Simulation summary

When Lu2Ni12P7 [P-6] (+1.5% biaxial strain in the (0001) plane) is calculated with PBEsol, the DOS near E_F (about ±0.4 eV) is 0.530 states/eV per atom, the energy difference ΔE with respect to the unstrained lattice is 5.343 meV atom⁻¹ and the avg. in-plane stress (+ = tension) is 4.389 GPa.
We ran PBEsol on SrCaTa2O6 [I-42m] (at 12 GPa) and found that its a-axis lattice constant is 5.466 Å, its c-axis lattice parameter is 7.966 Å, its volumetric mass density is 8.171 g/cm^3, its mean nearest-neighbour distance is 2.086 Å and its ⟨d⟩ from the Ta site to its 6 NNs is 1.987 Å.